First-principles data

Task: estimate the r²SCAN result for Ag at the Σ11 (113)[1-10] symmetric tilt grain boundary in fcc Cu (sitting substitutionally on Cu positions, solute excess counted as 4.72 solute atoms per nm²).
Answer: shortest Ag-Cu distance 2.52 Å, Bader charge of the Ag solute -0.15 e and expansion normal to the boundary, relative to the clean one 0.19 Å